According to PBEsol, Pt4NiPd5Cu2 (I4/mmm) has a density ρ of 14.95 g/cc, an average nearest-neighbour interatomic distance of 2.636 angstrom, a lattice parameter a of 3.862 angstrom, a lattice parameter c of 22.31 angstrom, a mean interatomic distance between palladium and its 12 nearest neighbouring atoms of 2.699 angstrom and a mean interatomic distance between nickel and its 12 nearest neighbouring atoms of 2.694 angstrom. According to r2SCAN, Al8Pt3CuTi4 (I4/mmm, No. 139) has a density ρ of 7.280 g/cc, an average nearest-neighbour interatomic distance of 2.666 angstrom, a lattice parameter a of 5.810 angstrom, a lattice parameter c of 14.27 angstrom, a mean interatomic distance between copper and its 12 nearest neighbouring atoms of 2.709 angstrom and a mean interatomic distance between platinum and its 12 nearest neighbouring atoms of 2.720 angstrom. According to rev-vdW-DF2, Pb3Sn5Se8 (Cm, No. 8) has a density ρ of 6.889 g/cc, an average nearest-neighbour interatomic distance of 2.797 angstrom, a lattice parameter a of 8.826 angstrom, a lattice parameter b of 8.548 angstrom, a lattice parameter c of 12.59 angstrom and an angle between the a and c axes of the conventional cell of 110.3 degrees. According to r2SCAN, Sn3Ba4SiGe4 (P1, No. 1) has a density ρ of 5.513 g/cc, an average nearest-neighbour interatomic distance of 2.865 angstrom, a lattice parameter a of 5.500 angstrom, a lattice parameter b of 7.606 angstrom, a lattice parameter c of 8.813 angstrom and a mean interatomic distance between silicon and its 3 nearest neighbouring atoms of 2.665 angstrom. At the HSE06 level, Hg2Cd2SiGeSe8 (C2, No. 5) shows a density ρ of 5.961 g/cc, an average nearest-neighbour interatomic distance of 2.430 angstrom, a lattice parameter a of 8.101 angstrom, a lattice parameter b of 11.54 angstrom, a lattice parameter c of 8.100 angstrom and an angle between the a and c axes of the conventional cell of 90.01 degrees. According to r2SCAN, Lu2SeS (P4/mmm, No. 123) has a density ρ of 9.258 g/cc, an average nearest-neighbour interatomic distance of 2.744 angstrom, a mean interatomic distance between sulfur and its 6 nearest neighbouring atoms of 2.744 angstrom and a mean interatomic distance between selenium and its 6 nearest neighbouring atoms of 2.744 angstrom. At the r2SCAN level, AlPtW5Ti (Pmm2, No. 25) shows a density ρ of 15.87 g/cc, an average nearest-neighbour interatomic distance of 2.547 angstrom, a lattice parameter a of 5.001 angstrom, a lattice parameter b of 5.018 angstrom, a lattice parameter c of 4.959 angstrom and a mean interatomic distance between tungsten and its 14 nearest neighbouring atoms of 2.901 angstrom. According to HSE06, In2ScCu3O6 (C2/m, No. 12) has a density ρ of 5.777 g/cc, an average nearest-neighbour interatomic distance of 1.918 angstrom, a lattice parameter a of 5.690 angstrom, a lattice parameter b of 9.856 angstrom, a lattice parameter c of 6.058 angstrom and an angle between the a and c axes of the conventional cell of 108.2 degrees.